Calculated properties

α-cristobalite SiO₂(101) surface with 4.9 single silanol groups per nm², band of the O-H stretch of weakly hydrogen-bonded OH bonded to Si (the 3rd highest in wavenumber of 3 such; one mode per cell) at the reacting site after the step Zr-O-H* + HfCl4 → Zr-O-HfCl3* + HCl (earlier: ZrCl4 binds at O-H and loses Cl as HCl, then H2O replaces the grafted group's Cl with OH, releasing HCl (three times)), 1.6 nm² surface cell by DFT-PBEsol (remark: the product may have lower forms) => average bond length for the stretching mode 0.988 angstrom
4H-carborundum in No. 186, scandium–vacancy defect pair (Sc_Si–V_Si), hk configuration on Si sites, total magnetic moment 3 μ_B for q = -2 and 2 μ_B for q = -3 by DFT (r2SCAN) (remark: the same atoms are lower as another defect; the spin is unsure; the pair isn't bound at some charges; such values missed their lab check) => 0 K emission peak width (FWHM) for capture of a VBM hole by the -3 charge state 0.31 eV
Ir in place of one Ti atom 2.8 Å below the Si/Ti-terminated C54-TiSi2(131) surface, axes a < b < c by rev-vdW-DF2 (remark: this method missed its lab check on pure metals) => substitution energy of Ir for Ti relative to bulk Ir and bulk Ti 0.75 eV, segregation energy E_seg with respect to the same type of site at a depth of 4.6 Å (negative if this site is favoured) 0.23 eV
C dangling bond back-bonded to three Si atoms near the SiO₂/4H-SiC(1-100) interface, 1.2 Å into the 4H-SiC from interface 2, total charge 0, reaction: C• + H2 → C-H + H by HISS (remark: one path at one site in one model; the same calculation in HSE06 missed its lab check) => energy of the initial state with respect to the neutral dangling bond plus free H₂ -0.01 eV, ETS − E(DB⁰) − E(H₂, gas) 0.81 eV, FS energy referenced to the separated reactants, neutral dangling bond and gas-phase H₂ 0.08 eV, reaction energy from isolated reactants to isolated products 0.08 eV
BN in F-43m, Mg on B's site next to Mg on B's site, in its lowest form at each charge by hybrid DFT (HSE06) (remark: the pair may not be bound; not checked against measurements) => defect relaxation volume in charge state -2 at EF = E_VBM 20.8 Å^3, relaxation volume in charge state -2 with the Fermi level at the conduction band minimum 19.7 Å^3, lowest (most negative or least positive) strain derivative of the formation energy among defect orientations, (001) biaxial tension, charge state -2, Fermi level at the valence band maximum -851 meV/%, maximum dE_f/dε over defect orientations for biaxial tensile strain in the (001) plane, q = -2, EF at the VBM -752 meV/%, strain derivative of the defect formation energy for uniaxial stress along [110] (tensile strain positive), charge state -2, EF at the VBM, minimum over defect orientations -431 meV/%, formation energy change per unit tensile strain under [110] uniaxial stress, highest value over orientations, q = -2, EF at the valence band maximum -327 meV/%
reaction Co(iPr-amd)2* → Co(iPr-amd)* + iPr-amd* on Si-terminated CoSi2(111), iPr-amd: N,N'-diisopropylacetamidinate by harmonic transition-state theory on optB88-vdW//rev-vdW-DF2 (remark: the same calculation in rev-vdW-DF2 missed its lab check on barriers) => base-10 logarithm of the forward reaction rate constant in s⁻¹ at 200 °C 7.8, base-10 logarithm of the forward reaction rate constant in s⁻¹ at 300 °C 8.6, base-10 logarithm of the forward reaction rate constant in s⁻¹ at 400 °C 9.2, log10 of the reverse rate constant in s⁻¹ at 300 °C, per site at unit coverages -12.7
H-passivated Si(001)-(2×1) with +1.5% biaxial in-plane strain, reaction H* + H* → H2(g) (recombinative desorption; both atoms leave one Si atom) with both atoms from the first of two neighbouring top atoms that aren't dimerised (SiH-H and SiH-H), 2.44 nm² supercell by HSE06-D3(BJ)//r²SCAN+rVV10 (remark: r2SCAN+rVV10 missed its lab check on barriers) => ΔE‡ (largest minimum-to-saddle-point energy rise) 1.99 eV, E_rev‡, largest minimum-to-saddle rise 0.14 eV
Al2O3 in R-3c, cleavage through a sheet of interstitial H in the (01-12) plane, corundum-type structure, 2.05 H per nm² or 1 per 2 primitive cells of the plane, neutral cell, cut between atomic planes 1.35 Å apart, with O outermost on both sides by DFT (r2SCAN) (remark: on a k-mesh that may miss the band edges) => calculated energy gap Eg with the separation across the cleavage plane rigidly increased by 2.2 Å 2.04 eV